{"compound": "K₂HfAs₂O₈", "space_group": "P-3, no. 147", "method": "r2SCAN shifted to the HSE06 gap", "photon energy hν at the 1 per micron onset of direct absorption [eV]": 6.70, "computed offset of the absorption onset above the band gap [eV]": 0.58, "photon energy hν at the 10 per micron onset of direct absorption [eV]": 6.89, "coefficient of direct absorption for 589 nm light [per μm]": 0.00, "ideal solar conversion efficiency of a 0.5 micron thick PV cell without phonon-assisted absorption [%]": 0.0}
{"compound": "K2ScCrO4", "space_group": "P2/m", "method": "r2SCAN+U shifted to the HSE06 gap", "photon energy hν at the 1 per micron onset of direct absorption [eV]": 5.04, "computed offset of the absorption onset above the band gap [eV]": 0.42, "photon energy hν at the 10 per micron onset of direct absorption [eV]": 5.38, "coefficient of direct absorption for 589 nm light [per μm]": 0.00, "ideal solar conversion efficiency of a 0.5 micron thick PV cell without phonon-assisted absorption [%]": 0.0}